DFT results

Calculations on an O atom (bonded to 1 In, 2 Ga and 2 Zn; 3.98 Å from the defect) at interstitial H (charge +1; as a hydroxyl; nearest metals Ga at 2.3 Å, Zn at 2.6 Å, In at 2.8 Å, In at 2.9 Å and In at 3.0 Å) in amorphous-phase InGaZnO4 with DFT-r2SCAN (remark: such values missed their lab check; a learned potential made the glass; includes a lasting rearrangement of the glass) yield a C_Q (e²qQ/h) of ¹⁷O of 1.91 MHz and an EFG asymmetry parameter η of 0.80.